Sc2Ni3Pt in R-3m by PBEsol (remark: without LO-TO splitting) => top optical phonon 334 cm⁻¹
NaPVO$_{4}$ in I$\bar{4}$, #82, at the lattice parameters of NaBVO$_{4}$ by PBEsol (remark: without LO-TO splitting) => top optical phonon 1041 cm⁻¹
Co$_{2}$RhNi$_{3}$Mg$_{6}$ in Immm, #71 by SevenNet-l3i5 (machine-learned potential) (remark: without LO-TO splitting) => top optical phonon 314 cm⁻¹
Cd5Hg2S6Se in Imm2, +1% uniaxial strain along [100] by Stillinger-Weber (force field) (remark: without LO-TO splitting) => top optical phonon 380 cm⁻¹
BaZrF6 in Cmme, +3% biaxial strain in the (001) plane, other dimensions held by r²SCAN (remark: without LO-TO splitting) => top optical phonon 532 cm⁻¹
BiN$_{2}$F$_{5}$ in Immm, #71, shear strain of +2.4% between the [010] and [100] directions by PET-OMAD-S+D3(BJ) (machine-learned potential) (remark: without LO-TO splitting) => top optical phonon 2378 cm⁻¹
Na$_{3}$AgI$_{3}$Br in Pm$\bar{3}$m, #221 by PBEsol (remark: without LO-TO splitting) => top optical phonon 166 cm⁻¹
rocksalt MgSe in Fm$\bar{3}$m, #225, -3% [111] uniaxial strain, lateral dimensions fixed by PBEsol (remark: without LO-TO splitting) => top optical phonon 211 cm⁻¹
TiNi2Ga in P4/mmm by PET-OMat-S (machine-learned potential) (remark: without LO-TO splitting) => top optical phonon 282 cm⁻¹
LaH$_{2}$I in P$\bar{3}$m1, #164, shear strain of +1.8% between the [11$\bar{2}$0] and [0001] directions by HSE06+D3 (remark: without LO-TO splitting) => top optical phonon 1060 cm⁻¹
InMoO4F in C2/m, +1.5% uniaxial strain along [001] by PBEsol (remark: without LO-TO splitting) => top optical phonon 976 cm⁻¹
MnAg$_{2}$AuS$_{4}$ in I$\bar{4}$2m, #121, (001) plane strained biaxially by -0.5% by MACE-MPA-0 (machine-learned potential) (remark: without LO-TO splitting) => top optical phonon 347 cm⁻¹
GeC in R3m, on the lattice of SiC by PBEsol (remark: without LO-TO splitting) => top optical phonon 906 cm⁻¹
Ba$_{2}$CuPdGe$_{6}$ in Amm2, #38 by r²SCAN (remark: without LO-TO splitting) => top optical phonon 206 cm⁻¹
Ca$_{2}$CdTe$_{2}$S in Immm, #71 by BEEF-vdW (remark: without LO-TO splitting) => top optical phonon 221 cm⁻¹
Li2Be2PAs in P4mm by PBEsol (remark: without LO-TO splitting) => top optical phonon 595 cm⁻¹
CoPt$_{2}$ in Immm, #71 by r²SCAN (remark: without LO-TO splitting) => top optical phonon 190 cm⁻¹
LaNi$_{3}$Cu$_{2}$ in P6/mmm, #191, (0001) plane strained biaxially by +2.4% by PBEsol (remark: without LO-TO splitting) => top optical phonon 300 cm⁻¹
K$_{2}$TeO$_{3}$ in P321, #150 by r²SCAN (remark: without LO-TO splitting) => top optical phonon 771 cm⁻¹
CoSnO$_{2}$ in P6$_{3}$/mmc, #194 by PET-OMat-S (machine-learned potential) (remark: without LO-TO splitting) => top optical phonon 553 cm⁻¹
ordered In$_{0.5}$Ga$_{0.5}$P$_{0.5}$As$_{0.5}$ in R3m, #160 by PBEsol (remark: without LO-TO splitting) => top optical phonon 351 cm⁻¹
Ba$_{2}$OsInO$_{6}$ in Fm$\bar{3}$m, #225 by r²SCAN (remark: not the ground state; without LO-TO splitting) => top optical phonon 794 cm⁻¹
ZrIn$_{2}$Al in I$\bar{4}$m2, #119 by PBEsol (remark: without LO-TO splitting) => top optical phonon 219 cm⁻¹
Mg2B in P-3m1 by r²SCAN (remark: without LO-TO splitting) => top optical phonon 775 cm⁻¹